First-principles data

## Zr2Ir2BiSb [P3m1, trigonal]
r2SCAN+D4 results
rise of pressure for each kelvin at fixed volume and 300 K by r2SCAN: 3.11 MPa/K